## Cd1 Li2 P2 Zn1 in R3m, #160
r2SCAN results
formation enthalpy: -0.6 eV atom⁻¹